{"compound": "ruthenium monoaluminide (RuAl)", "space_group": "Pm3̄m, no. 221", "system": "gallium on an aluminum site at an antiphase domain boundary lying on (110), R = 1/2[11̄1], after in-plane sliding away from the ideal structure", "method": "RPBE on r2SCAN geometries", "remark": "not checked against measurements", "ΔE_seg (site adjacent to the fault plane, nearest position, negative = segregation favored) [eV]": -0.081}
{"compound": "one Al atom on unsupported monolayer hexagonal BN containing a Stone-Wales defect", "system": "binding site reached from above the sheet", "method": "r2SCAN+rVV10", "remark": "the atom heals the defect", "q_Bader(Al) [e]": 1.69, "local magnetic moment on the Al atom from Hirshfeld partitioning [μ_B]": 0.76, "net magnetic moment (spin) [μ_B]": 1, "shortest Al-N distance [Å]": 1.82}
{"compound": "bare Ru(0001) as against amorphous SiO₂ with 4.1 × 10¹⁴ OH/cm²", "system": "initial uptake of tricarbonyl(1,3-cyclohexadiene)ruthenium after the inhibitor 3-hexyne (100 Pa; a full layer wherever it stays), at 10 Pa precursor", "method": "transition-state theory on optB88-vdW//r2SCAN+rVV10 (no better than guessing on published processes)", "remark": "r2SCAN+rVV10 missed its lab check on sticking probabilities; first steps on ideal surfaces, not a film's selectivity; one patch of a glass that a learned potential made; the limits are for a further step that takes 1 s or no time; the slab has a lower form; this approach missed its lab check on selectivity; uptake on Ru(0001) is rough; uptake on SiO2 may be too low", "lower bound on the base-10 logarithm of the uptake rate on Ru(0001) relative to SiO₂ at 150 °C": -19.5, "lower bound on the base-10 logarithm of the uptake rate on Ru(0001) relative to SiO₂ at 250 °C": -16.3, "lower bound on the base-10 logarithm of the uptake rate on Ru(0001) relative to SiO₂ at 350 °C": -15.1, "upper bound on log10 of the uptake-rate ratio, Ru(0001) to SiO₂, at 150 °C": -11.0, "upper bound on log10 of the uptake-rate ratio, Ru(0001) to SiO₂, at 250 °C": -7.8, "upper bound on log10 of the uptake-rate ratio, Ru(0001) to SiO₂, at 350 °C": -7.1}
{"compound": "SiO₂(101) (α-cristobalite, single SiOH: 4.9 nm⁻²)", "system": "surface O atom (bonded to H and Si, and to Ta of the adsorbate; level with the adsorbate-free surface's top heavy atom) beside the adsorbed product of the step O-TaCl4* + H2O → O-TaCl3(OH)* + HCl (earlier: TaCl5 binds at O-H and loses Cl as HCl), areal coverage of 0.61 per square nanometer", "method": "PBEsol ΔSCF on r2SCAN+rVV10 geometries", "remark": "its lab check passed, but had no case like this; the product may have lower forms", "O 1s core ionization energy (relative to the vacuum level of the surface with no adsorbate, calibrated using one experimental peak) [eV]": 539.50, "O 1s BE shift from the substrate signal [eV]": 1.56}
{"compound": "protonolysis reaction IrF₆(g) + N₂H₄(g) → Ir(NH₂NH)F₅(g) + HF(g)", "method": "transition-state theory with Eckart tunneling on PW6B95-D3(BJ)//ωB97X-D3(BJ)", "remark": "the same calculation in ωB97M-V missed its lab check on rates; in ωB97M-V at 300 °C it's limited by collisions, so only an upper bound; spin-contaminated; one step's saddle wasn't found in DFT; needs a change of spin, so may be far slower; overstated, as the saddle lies below the reactants; strong spin-orbit coupling is left out", "base-10 logarithm of the bimolecular rate constant (cm³ molecule⁻¹ s⁻¹) on the doublet potential energy surface at 100 °C in the high-pressure limit": -9.4, "base-10 logarithm of the bimolecular rate constant (cm³ molecule⁻¹ s⁻¹) on the doublet potential energy surface at 200 °C in the high-pressure limit": -9.3, "base-10 logarithm of the bimolecular rate constant (cm³ molecule⁻¹ s⁻¹) on the doublet potential energy surface at 300 °C in the high-pressure limit": -9.3, "base-10 logarithm of the bimolecular rate constant (cm³ molecule⁻¹ s⁻¹) on the doublet potential energy surface at 400 °C in the high-pressure limit": -9.3}
{"compound": "bare platinum(111)", "system": "HfCl4 adsorbed on a full inhibitor layer of bis(dimethylamino)dimethylsilane (bound by SiMe2(NMe2)2 → SiC6H17N2* + ½ H2; 1.2 per nm²), less one molecule per cell,, surface cell area 1.67 nm²", "method": "r2SCAN+rVV10", "remark": "a better pose may have been missed", "shortest Cl–Pt distance between the molecule and the surface (Cl in the molecule, Pt in the surface) [Å]": 2.41, "shortest Hf–Pt distance between the molecule and the surface (Hf in the molecule, Pt in the surface) [Å]": 2.70, "z(Hf, precursor) − z(top heavy atom, undisturbed layer) [Å]": -2.4, "sum of the Bader net atomic charges over the adsorbed molecule [e]": -0.01}
{"compound": "alpha-Al2O3", "space_group": "R-3c", "system": "N on O's site next to a vacancy of O, charge 0, spin 1/2, about C1 symmetry, nucleus: Al with 5 O at 1.85 to 1.94 Å, with the most spin", "method": "r2SCAN on HSE06 geometries", "remark": "the isotropic part lacks core polarization", "isotropic component of the aluminum-27 hyperfine interaction [MHz]": 217, "²⁷Al dipolar hyperfine coupling b (A∥ = a_iso + 2b) [MHz]": 16.3}
{"compound": "Si–Cl pair (neutral atoms, isolated)", "system": "lowest unrestricted SCF solution located", "method": "scalar-relativistic r2SCAN", "⟨S**2⟩ at r = 0.9 Å": 0.78, "⟨S**2⟩ at r = 1 Å": 0.77, "⟨S**2⟩ at r = 1.1 Å": 0.76, "⟨S**2⟩ at r = 1.2 Å": 0.76, "⟨S**2⟩ at r = 1.3 Å": 0.76, "⟨S**2⟩ at r = 1.4 Å": 0.76}
{"compound": "gas-phase dissociative ionization e⁻ + PH(tBu) → PH⁺ + tBu + 2 e⁻", "method": "r2SCAN-D4//ωB97X-D3(BJ)", "remark": "not checked against measurements", "thermochemical threshold Eth(0 K) [eV]": 12.73}
{"compound": "Mn(CO)₄⁺ + Cl + 2e⁻ channel in electron ionization of gaseous MnCl(CO)₄", "method": "PBE0-D3(BJ)//ωB97X-D3(BJ)", "remark": "not checked against measurements; a ground state's spin is unsure", "thermochemical threshold Eth(0 K) [eV]": 10.77}
{"compound": "non-crystalline In–Ga–Zn oxide with [In]:[Ga]:[Zn] = 5:1:6", "system": "O atom (bonded to 2 In and 1 Zn; 3.66 Å from the defect) at an O vacancy (charge +2; the missing O was bonded to 2 In and 2 Zn; nearest metals In at 2.2 Å, Zn at 2.2 Å, Zn at 2.2 Å, In at 2.3 Å and Zn at 3.6 Å)", "method": "r2SCAN meta-GGA", "remark": "such values missed their lab check; a learned potential made the glass; includes a lasting rearrangement of the glass; the sign means little, as η is near 1", "¹⁷O quadrupole coupling constant (C_Q) [MHz]": 3.34, "EFG asymmetry parameter η": 0.91}
{"compound": "amorphous In-Zn oxide (In:Zn = 1:1)", "system": "H atom (neighbours Zn at 1.76 Å (which has 4 O), Zn at 1.85 Å (4 O); nearest O at 2.41 and 2.43 Å) with the most spin in its sphere at interstitial H (charge 0; as H on metal; nearest metals Zn at 1.8 Å, Zn at 1.8 Å, In at 3.6 Å, In at 3.6 Å and Zn at 3.6 Å)", "method": "HSE06 on r2SCAN geometries", "remark": "a learned potential made the glass; this form is never the stable one in HSE06", "one-third of the trace of the ¹H hyperfine tensor [MHz]": 920, "principal value of A(¹H) with the smallest magnitude [MHz]": 919, "¹H hyperfine coupling tensor principal component (intermediate in magnitude) [MHz]": 920, "¹H A-tensor principal value (largest by absolute value) [MHz]": 922}
{"compound": "gas-phase reaction ZnMe2(thf) → ZnMe2 + THF", "system": "thf: tetrahydrofuran", "method": "CCSD(T)//PBE0-D3(BJ)", "remark": "not checked against measurements", "DH_298 (bond dissociation enthalpy) [kJ mol⁻¹]": 34.0}
{"compound": "CH₂F₂ adsorbed at the fluorinated (1̄11) face of monoclinic HfO₂, 18.3 F per square nanometre", "system": "adsorbed without dissociation, 0.76/nm²", "method": "rev-vdW-DF2//r2SCAN+rVV10", "remark": "not checked against measurements; the surface is metastable, as it has a lower form", "adsorption energy (negative if bound) [eV]": -0.33}
{"compound": "InGaZnO₄ with an amorphous structure", "system": "O atom (bonded to 1 In and 2 Ga; 3.86 Å from the defect) at an O vacancy holding one H (charge -1; as H on metal; the missing O was bonded to 3 In and 1 Ga; nearest metals In at 2.1 Å, In at 2.3 Å, Ga at 2.4 Å, In at 2.6 Å and Ga at 3.7 Å)", "method": "HSE06 on r2SCAN geometries", "remark": "such values missed their lab check; a learned potential made the glass; metals trap two of the electrons, and in HSE06 such forms are almost never as stable as charge +1", "¹⁷O quadrupole coupling constant (C_Q) [MHz]": 5.48}
{"compound": "gallium monoarsenide (GaAs)", "space_group": "F4̄3m, no. 216", "system": "interstitial lithium at a (110) antiphase domain boundary, after in-plane rigid-body translation from the ideal configuration, in the +1 charge state", "method": "r2SCAN (VASP)", "remark": "not checked against measurements", "E_seg at the most favorable fault site, negative for attraction to the fault [eV]": 0.040, "E_seg at the most stable site near the fault, negative for binding [eV]": -0.015}
{"compound": "non-crystalline In–Ga–Zn oxide with [In]:[Ga]:[Zn] = 10:1:1", "system": "O vacancy (charge +1; the missing O was bonded to 3 In and 1 Ga; nearest metals Ga at 1.9 Å, In at 2.3 Å, In at 2.5 Å, In at 2.8 Å and In at 3.5 Å)", "method": "HSE06 hybrid DFT", "remark": "not checked against measurements; a learned potential made the glass", "relative energy E_rel (zero at the mean of the two neighboring charge states, positive for a never-stable form) [eV]": 1.02}
{"compound": "free-standing (112) slab of tetragonal (P42/nmc) Hf₀.₅Zr₀.₅O₂ with 8 cation layers", "system": "Miller indices referred to a 3.6 × 3.6 × 5.2 Å cell, alternating Hf and Zr planes, 4 H₂O adsorbed per 37 Å² cell on each surface", "method": "r2SCAN+rVV10", "remark": "not checked against measurements; it may have no barrier to the lower form; only metastable", "average bond length in cation layer 1 from the surface (averaged over both surfaces) [Å]": 2.176, "average bond length in cation layer 2 from the surface (averaged over both surfaces) [Å]": 2.109, "average bond length in cation layer 3 from the surface (averaged over both surfaces) [Å]": 2.145, "average bond length in cation layer 4 from the surface (averaged over both surfaces) [Å]": 2.143}
{"compound": "tetragonal perovskite barium metatitanate", "system": "Al dopant on a Ti site (AlTi)", "method": "DD-RSH-CAM", "remark": "the perfect host is probably unstable at 0 K", "Al–O nearest-neighbour bond length for charge +1 [Å]": 1.79, "displacement of Al from the lattice site in charge state +1 [Å]": 0.50, "Al–O nearest-neighbour bond length for charge -1 [Å]": 1.86, "displacement of Al from the lattice site in charge state -1 [Å]": 0.03}
{"compound": "gaseous LaCl2⁻", "system": "anion of: lanthanum dichloride", "method": "ωB97M-V//ωB97X-D3(BJ)", "GS spin multiplicity": 1}
{"compound": "gas-phase dissociative electron attachment e⁻ + InEtCl → InEt⁻ + Cl", "method": "ωB97M-V//ωB97X-D3(BJ)", "remark": "not checked against measurements", "thermochemical threshold Eth(0 K) [eV]": 2.74}
{"compound": "amorphous ternary oxide containing indium and zinc in a mole ratio of 1 to 3", "system": "O atom (bonded to 2 In and 2 Zn at 2.05 to 2.18 Å), non-defective cell, melt-quench realization 1", "method": "r2SCAN meta-GGA", "remark": "such values missed their lab check; a learned potential made the glass", "¹⁷O quadrupole coupling constant (C_Q) [MHz]": -1.93, "EFG asymmetry parameter η": 0.20}
{"compound": "the reaction acac* → CH3C(O)CHC(CH2)O* + H* on Rh(211)", "system": "acac: acetylacetonate", "method": "rev-vdW-DF2", "remark": "this method missed its lab check", "forward activation barrier from the adsorbed reactant [eV]": 0.56}
{"compound": "bond scission CH₃OH(a) → CH₂OH(a) + H(a) on Ru(101̄5) with an ethylbenzene adlayer of 1.8 molecules/nm²", "system": "1.69 nm² cell, PhEt: ethylbenzene", "method": "harmonic transition-state theory on optB88-vdW//rev-vdW-DF2", "remark": "the same calculation in rev-vdW-DF2 missed its lab check on clean surfaces' barriers", "log10 of the forward rate constant in s⁻¹ at 200 °C": 7.1, "log10 of the forward rate constant in s⁻¹ at 300 °C": 8.0, "log10 of the forward rate constant in s⁻¹ at 400 °C": 8.6, "log10 of the reverse rate constant in s⁻¹ at 300 °C, per site at unit coverages": 4.8}
{"compound": "Ge-substituted Pca2₁ Hf₀.₅Zr₀.₅O₂, 6.25% of cation sites", "system": "epitaxial constraint: polar phase (001), biaxial strain +2%, orientation of lowest energy for this phase, 1 SQS, Hf₁₅Zr₁₅Ge₂O₆₄", "method": "r2SCAN+rVV10", "effective coordination of O atoms": 3.1, "mean bond length of oxygen atoms [Å]": 2.110}
{"compound": "tBuNH2 adsorbed on a free monolayer of MoS2", "system": "coverage 0.72 per nm², intact", "method": "r2SCAN+rVV10", "substrate deformation energy E_def,sub [eV]": 0.00, "adsorbate strain energy (distortion/interaction analysis) [eV]": 0.00, "interaction energy of the deformed adsorbate and surface [eV]": -0.38, "adsorption energy contribution from nonlocal vdW correlation [eV]": -0.27}
{"compound": "native oxide of tungsten, modeled as amorphous WO₃ with 4.1 OH per nm²", "system": "reaction O-H* + Hf(NMe2)4 → O-Hf(NMe2)3* + HNMe2 (Hf(NMe2)4 = tetrakis(dimethylamido)hafnium) at a full inhibitor layer of (dimethylamino)trimethylsilane (bound by SiMe3(NMe2) + H* → SiC3H9* + C2H7N; 2.7 per nm²), less one molecule per cell,, 1.46 nm² slab cell, gas phase at 10 Pa", "method": "transition-state theory on r2SCAN+rVV10", "remark": "not checked against measurements; from a constrained structure, not a true saddle; may be too low, as electrons probably enter the slab's coarsely sampled conduction band; one patch of a glass that a learned potential made; the top may be a constrained point on the way into the layer; with estimated vibrations", "common logarithm of the net per-site reaction rate in s⁻¹ at 150 °C, competition from other reactions ignored": -14.1, "common logarithm of the net per-site reaction rate in s⁻¹ at 250 °C, competition from other reactions ignored": -12.5, "common logarithm of the net per-site reaction rate in s⁻¹ at 350 °C, competition from other reactions ignored": -11.4}
{"compound": "gas-phase cleavage of the parent ion SbCl₅⁺ into the fragment ion SbCl₄⁺ and atomic Cl", "method": "ωB97M-V//ωB97X-D3(BJ)", "remark": "not checked against measurements", "E_diss at 0 K [eV]": 0.18}
{"compound": "w-AlN(0001) parallel-plate capacitor (VN(110) plates, shorted, V = 0)", "system": "8 cation planes thick, rock-salt VN strained to fit the film, abrupt single-domain model, at the interface that the polarization points away from", "method": "r2SCAN+rVV10", "remark": "not checked against measurements; the electrode is strained by up to 7.3%; an electrode reconstructed", "2D density of N(film)···V(electrode) close contacts [per nm²]": 14.4, "shortest contact distance between film N and electrode V atoms [Å]": 2.01, "average N–V contact length (N in the film, V in the electrode) [Å]": 2.16, "2D density of Al(film)···V(electrode) close contacts [per nm²]": 19.2, "shortest contact distance between film Al and electrode V atoms [Å]": 2.61, "average Al–V contact length (Al in the film, V in the electrode) [Å]": 2.96}
{"compound": "amorphous ternary oxide containing indium and zinc in a mole ratio of 1 to 5", "system": "In atom (bonded to 6 O; 3.80 Å from the defect) at an O vacancy (charge +2; the missing O was bonded to 3 In; nearest metals In at 2.1 Å, In at 2.3 Å, In at 2.9 Å, Zn at 2.9 Å and Zn at 3.1 Å)", "method": "r2SCAN meta-GGA", "remark": "such values missed their lab check, which had only other elements; a learned potential made the glass; includes a lasting rearrangement of the glass", "C_Q(¹¹⁵In) [MHz]": -138, "EFG asymmetry parameter η": 0.53}
{"compound": "Zn(C₂H₅)₂(a) → Zn(C₂H₅)(a) + C₂H₅(a) on fluorine-precovered iridium (111) at 11.6 F nm⁻²", "system": "supercell area of 1.03 nm²", "method": "rev-vdW-DF2", "remark": "this method missed its lab check on clean surfaces' barriers; a reactant or product has no intact minimum; further bonds break past the saddle; it binds differently on the clean surface", "change in transition-state energy from the clean surface, with both energies relative to the gas [eV]": -0.90}
{"compound": "gas-phase dissociative ionization e⁻ + ZnH(NMe2) → Zn(NMe2)⁺ + H + 2 e⁻", "method": "PBE0-D3(BJ)//ωB97X-D3(BJ)", "remark": "not checked against measurements", "thermochemical threshold Eth(0 K) [eV]": 10.48}